HSE06 predicts that PbV(OH)$_2$F$_3$ (space group P-1) has a computed band gap of 3.43 eV. HSE06 predicts that BiInO$_4$ (space group Cmmm) has a computed band gap of 0.73 eV. r2SCAN predicts that Sr$_8$Rh$_5$ (space group Pm-3m) has a computed band gap of 0.00 eV. HSE06 gives Li$_2$B$_3$O$_4$F$_3$ (space group P2$_1$2$_1$2$_1$) a computed band gap of 8.48 eV. HSE06 predicts that C$_{10}$H$_8$I$_2$N$_2$Zn (space group C2/c) has a computed band gap of 3.37 eV. HSE06 predicts that C$_{26}$H$_{40}$O$_2$ (space group P-1) has a computed band gap of 3.81 eV. HSE06 predicts that CaEu$_2$B$_{10}$O$_{19}$ (space group C2) has a computed band gap of 2.50 eV. HSE06 gives C$_{14}$H$_{10}$CdN$_{12}$S$_2$ (space group P2$_1$/c) a computed band gap of 3.25 eV. HSE06 gives C8H6ClNO (space group P21/c) a computed band gap of 4.19 eV. r2SCAN gives PtCuAuZn (space group Pmmm) a computed band gap of 0.00 eV. HSE06 gives Rb2CuBr2Cl4 (space group I4/mmm) a computed band gap of 1.73 eV. HSE06 predicts that SrTi(AsO4)2 (space group C2/m) has a computed band gap of 4.16 eV. r2SCAN predicts that LaNd$_5$N$_6$ (space group C2/m) (remark: 4f levels left out) has a computed band gap of 0.24 eV. HSE06 gives Ca2PbFeCl8 (space group P2/m) a computed band gap of 3.90 eV. HSE06 gives Ba2BiInS5 (space group Cmc21) a computed band gap of 2.27 eV. Experimentally, it has an optical gap of 1.55 eV (powder, 298 K, diffuse reflectance). r2SCAN+rVV10 predicts that Cs2ZnCl4 (space group Pnma) has a computed band gap of 5.33 eV.